Calculated properties

HSE06@PBE gives the (001) surface of GeSiO4 [P21] (7.1 Å film) a calculated band gap of 4.59 eV. DFT-r2SCAN gives the (110) surface of zinc-blende InSb [F-43m] (18.8 Å film) (remark: doubtful: it includes the strain energy of another functional's geometry) a surface energy of 0.44 J/m². DFT-PBE gives triclinic TeSe5 [P1] a mean distance from Se to its 2 nearest neighbours of 2.455 Å. HSEsol predicts that a 2D form of Ga6Te2SSe3 (remark: doubtful) has an electron affinity of 3.61 eV. vdW-DF predicts that the (100) facet of beta-GaAlO3 [C2/m] (17.7 Å film) (remark: doubtful: it includes the strain energy of another functional's geometry) has a surface energy of 0.85 J/m². DFT-PBEsol gives the neutral P vacancy in tetragonal NbP [I4_1md] (under +1% of biaxial strain in the (001) plane, 36-atom cell, P-rich) (remark: doubtful) a formation energy of 4.44 eV. DFT-PBEsol gives the (11-20) facet of hexagonal-diamond Ge [P6_3/mmc] (10.0 Å film, hydrogen-capped) a surface energy relative to the bulk and H2 molecules of 0.370 J/m². DFT-PBE predicts that the (100) surface of In3NPAs [Imm2] (8.0 Å film) (remark: doubtful: it includes the strain energy of another functional's geometry) has a surface energy of 0.54 J/m². AM05 predicts that the neutral Rb vacancy in tetragonal Rb2KTaO8 [I-42m] (24-atom cell) has a calculated widest gap near the Fermi level of 3.343 eV and a calculated gap between filled and empty levels of 0.000 eV. PBE+D3(BJ) predicts that a 2D form of trigonal VSe2 [P-3m1] (2 layers) (remark: not the ground state) has a mean distance to the nearest neighbour of 2.469 Å, a height between the outermost atoms of 9.170 Å and a mean spacing of the layers of 5.999 Å. DFT-PBEsol predicts that the (010) facet of orthorhombic PdNi2 [Immm] (5.3 Å film) has a density of states within about 0.2 eV of the Fermi level of 1.612 states/eV per atom, a spin polarisation near the Fermi level of -73.25 % and a largest spin moment on one atom of 0.798 μB. DFT-PBEsol gives the (11-20) surface of Sn2GeSeTe2 [P3m1] (4.3 Å film) (remark: doubtful: it includes the strain energy of another functional's geometry) a surface energy of 0.26 J/m². PET-OMat-S (machine-learned potential) gives the neutral Mg vacancy (site 2 of 2) in rhombohedral Mg2GeSiO6 [R3] (40-atom cell, from the pure elements) a formation energy of 8.14 eV. GFN1-xTB (tight binding) gives a substitutional P impurity at the S site (site 2 of 4) in rhombohedral TiMoS4 [R3m] (1 in 16) (remark: doubtful: it relaxed to a cell whose proportions differ from the given one's by over 8%) a density of states within about 0.4 eV of the Fermi level of 0.447 states/eV per atom. DFT (LDA) predicts that the (0001) facet of hcp Sc (5.2 Å film) has a density of states within about 0.2 eV of the Fermi level of 2.955 states/eV per atom. DFT-r2SCAN gives a substitutional B impurity at the C site (next to 6 Nb) in trigonal TiNb3Al2C2 [P3m1] (1 in 8) a substitution energy of 0.47 eV. PET-OMat-S (machine-learned potential) predicts that NiCuAl2 [Cm] has a volume of 12.8 Å³ per atom. DFT-PBEsol gives CoNiPtSi6 [Imm2] a density of 6.478 g/cm³, a mean distance to the nearest neighbour of 2.326 Å, a lattice constant a of 3.844 Å, a lattice constant b of 5.570 Å, a lattice constant c of 11.52 Å and a mean distance from Ni to its 8 nearest neighbours of 2.344 Å. MACE-MPA-0 (machine-learned potential) predicts that the (10-10) surface of YSc2N3 [P-3m1] (5.6 Å film) has a surface energy of 2.33 J/m². SevenNet-0 (machine-learned potential) gives trigonal PtNiCuAl2 [P3m1] a volume of 14.8 Å³ per atom. DFT-r2SCAN gives P substituting for O in alpha-Fe2O3 [R-3c] (16.7% P) (remark: doubtful: two programs disagree under PBEsol) a density of states within about 0.4 eV of the Fermi level of 0.401 states/eV per atom. optB88-vdW predicts that the (010) facet of orthorhombic ordered Hf0.5Ti0.5Si [Pmc2_1] (15.4 Å film) has a calculated band gap of 0.00 eV. WC gives the (110) facet of L10 NiCu (14.0 Å film) a surface energy of 2.52 J/m². AM05 predicts that a neutral Al antisite on the Co site in CoAl2O4 spinel (28-atom cell, from the pure elements) (remark: doubtful: it includes the strain energy of another functional's geometry) has a formation energy of -3.95 eV. DFT-PBEsol gives the (010) surface of Zn3S2Se [Imm2] (11.6 Å film) a mean distance to the nearest neighbour of 2.302 Å, a distance between the film's outermost nuclei of 9.949 Å and a shortest distance between two atoms of 2.254 Å. DFT-PBE predicts that the neutral C vacancy in tetragonal Si2CGe [P-4m2] (under -1% of biaxial strain in the (001) plane (on the ordered crystal's own axes), 32-atom cell) has a mean outward shift of the defect site's first shell of neighbours of -0.203 Å and a largest shift of a host atom of 0.331 Å. DFT-r2SCAN gives the neutral N vacancy (next to 2 Mo and 4 W) in orthorhombic ordered W0.5Mo0.5N [Pmm2] (32-atom cell, from the pure elements) (remark: doubtful: it includes the strain energy of another functional's geometry) a formation energy of 0.20 eV. HSE06@PBE predicts that the (100) facet of tetragonal Cd3SSe2 [I-4m2] (4.3 Å film) has an electron affinity of 3.59 eV. PBE+D3 gives the (110) facet of tetragonal ordered Cs0.5K0.5F [P4/mmm] (5.8 Å film) a surface energy of 0.25 J/m². SevenNet-l3i5+D3(BJ) (machine-learned potential) predicts that Zn2PI [R3m] has a bulk modulus of 41 GPa. non-SCC DFTB+LJ (tight binding) predicts that orthorhombic BN [Fmm2] has a mean electron effective mass of 0.73 electron masses. rSCAN gives the (110) facet of zinc-blende Si0.5Ge0.5 [F-43m] (5.9 Å film, hydrogen-capped) an electron affinity of 3.13 eV.